We ran r2SCAN meta-GGA on YbAu₂Si₂ [#139] and found that its computed VBM–CBM gap is 0.00 eV. We ran r²SCAN+rVV10 on SrBr₂ [#62] and found that its computed VBM–CBM gap is 5.08 eV. When Ca₃Lu₄O₉ [#146] is calculated with r2SCAN meta-GGA, the computed VBM–CBM gap is 4.15 eV. When Ba₃AlS₄Cl [#62] is calculated with r²SCAN+rVV10, the computed VBM–CBM gap is 3.60 eV.